Simulation summary

Crystal & Case & Theory & Remark & Quadrupole coupling constant C_Q of ¹¹⁵In [MHz] & Quadrupole asymmetry parameter η \\
\hline
a-InGaZnO$_4$ (low density, 5.53 g/cc) & In atom (neighbours O at 2.03, 2.08, 2.18 and 2.23 Å; H at 1.94 Å; nearest metal In at 3.06 Å; 1.94 Å from the defect) at an O vacancy holding one H (charge +1; as H on metal; the missing O was bonded to 4 In; nearest metals In at 2.2 Å, In at 2.3 Å, In at 2.5 Å, In at 2.5 Å and Ga at 3.5 Å) & r2SCAN meta-GGA & such values missed their lab check, which had only other elements; a learned potential made the glass & -239 & 0.85 \\